Simulation summary

ordered MgSe0.5Te0.5 (space group R3m, No. 160), neutral point defect Vac_{Te}, relative to the pure elements, supercell of 52 atoms by GGA-PBEsol → formation energy 2.92 eV
(101)-oriented BaBi2Mg2 surface (space group I4/mmm, No. 139), 8.8 Å thick layer by mBEEF (remark: doubtful: it includes the strain energy of another functional's geometry) → surface energy 0.46 J/m2
ordered Cs1.5Rb0.5KSb (space group P3m1, No. 156) by PET-MAD-S 1.6+D3(BJ) (machine-learned potential) → cell volume per atom 48.8 Å^3/atom
Cs4AuBr3 (space group Cmmm), Te substituting for Br (site 1 of 2), 1 in 12 by GGA-PBEsol → net spin magnetic moment per cell 1 Bohr magnetons
N6Nb4VZr (space group R3, No. 146), neutral point defect Nb_{Zr}, supercell of 48 atoms by GGA-PBEsol → density of states within about 0.4 eV of the Fermi energy 0.317 states/eV per atom
ordered Mg0.2Cd0.4Hg0.4S (space group I-4m2, No. 119), point defect Al_{Mg}, 1 of 5 replaced by N12 → calculated maximum gap around the Fermi energy 0.926 eV, calculated ε(lowest unoccupied) − ε(highest occupied) 0.000 eV
Cu2O5W (space group C2/m, No. 12), point defect N_{O} (4-fold site), 1 of 20 replaced by r²SCAN → lattice constant a 9.495 Å, unit-cell edge length b 6.505 Å, cell length c 8.126 Å, mean distance between the dopant and its 4 nearest neighbours 1.902 Å, ΔV_atom/V_atom 0.152 %
Hf2N (space group Pnnm) by LDA+SOC → density of states within about 0.2 eV of the Fermi energy 0.460 states/eV per atom
(110)-oriented Br2ClIn2K surface (space group I4/mmm, No. 139), 9.6 Å thick layer by HSE → conduction band minimum below the vacuum level 2.26 eV
MgPd14Sb (space group P4/mmm, No. 123), point defect In_{Pd} (site 1 of 5), 1 of 28 replaced by vdW-DF-cx (remark: doubtful: it includes the strain energy of another functional's geometry) → substitution energy -1.74 eV
Ir5Rh4 (space group I4/mmm), (100) surface, 16.1 Å film by HISS → calculated VBM–CBM gap 0.00 eV
LaPd (space group P21/m) by GGA-PBEsol → K_0 75 GPa
BaBiGePt2 (space group P2_1/m, No. 11) by GGA-PBEsol → wavenumber of the lowest-lying optical phonon at the Brillouin zone centre (negative if imaginary) 35.20 cm⁻¹
As2Ga2InN (space group Imm2, No. 44), point defect Si_{Ga} (next to 4 As), dopant: Si, 25% by r²SCAN → density of states within about 0.4 eV of the Fermi energy 0.175 states/eV per atom
Cd4Se5Sn (space group C2/m, No. 12), neutral point defect Vac_{Se} (site 3 of 3), supercell of 30 atoms by r²SCAN+D3(BJ)-ATM → density of states within about 0.4 eV of the Fermi energy 0.160 states/eV per atom
AuCl2K (space group C2/m, No. 12) by GAM → wavenumber of the lowest-lying optical phonon at the Brillouin zone centre (negative if imaginary) 73.25 cm⁻¹
C3Hf4N3Zr2 (space group Pmm2, No. 25), neutral point defect Vac_{Hf} (site 1 of 4), supercell of 24 atoms by r²SCAN → density of states within about 0.4 eV of the Fermi energy 0.151 states/eV per atom
CHf2Sb (space group P6_3/mmc, No. 194) by SCAN → density of states within about 0.4 eV of the Fermi energy 0.410 states/eV per atom
AgCu6Ir (space group P4/mmm, No. 123), neutral point defect Cu_{Ir}, supercell of 32 atoms by r²SCAN → average nearest-neighbor outward relaxation at the defect site -0.026 Å, maximum atomic displacement in the host lattice 0.032 Å
Ge2W (space group I4/mmm, No. 139), point defect Bi_{W}, 1 of 9 replaced by r²SCAN → density of states within about 0.4 eV of the Fermi energy 0.278 states/eV per atom
Ba3O9ScTa2 (space group P-3m1, No. 164), point defect H_{O} (next to 2 Ta), 1 of 18 replaced by r²SCAN → density of states within about 0.4 eV of the Fermi energy 0.285 states/eV per atom
B3KS5 (space group P1, No. 1), point defect As_{S} (site 2 of 5), 1 of 20 replaced by r²SCAN → net spin magnetic moment per cell 1 Bohr magnetons, largest on-site spin moment 0.360 Bohr magnetons
(11-20)-oriented Co3Mn3Si2 surface (space group R3m, No. 160), 7.9 Å thick layer by HSE (remark: doubtful: it includes the strain energy of another functional's geometry) → surface energy 1.72 J/m2
Ag4Au4Hf (space group Cm, No. 8) by GGA-PBEsol → cell volume per atom 17.2 Å^3/atom
Sr2LiAg3Al2Se8 (space group P2) by r²SCAN (remark: doubtful: it includes the strain energy of another functional's geometry) → enthalpy of formation -1.08 eV atom⁻¹
(010)-oriented O7Ti2V2 surface (space group P-1, No. 2), 15.0 Å thick layer by SCAN+rVV10 → ionization potential (IP) 5.65 eV
Sr4HfTiO8 (space group Cmmm) by r²SCAN → mixing enthalpy with respect to I4/mmm Sr2TiO4 and I4/mmm Sr2HfO4 3.555 meV per atom
Sc2H2ClBr3 (space group P3m1) by DSH → calculated maximum gap around the Fermi energy 4.635 eV, calculated ε(lowest unoccupied) − ε(highest occupied) 4.635 eV
ordered Ge2Sn1.5Si1.5C3 (space group Cm, No. 8) by HSE → calculated VBM–CBM gap 0.00 eV
(010)-oriented AsCa2GaGe surface (space group P2_1/m, No. 11), 8.3 Å thick layer by HSE → conduction band minimum below the vacuum level 3.54 eV
(110)-oriented Se4Ti3 surface (space group C2/m, No. 12), 16.6 Å thick layer by EV93 → workfunction 4.08 eV
(101)-oriented NiSi2Ti surface (space group P4/nmm, No. 129), 9.8 Å thick layer by r²SCAN+rVV10 → calculated VBM–CBM gap 0.00 eV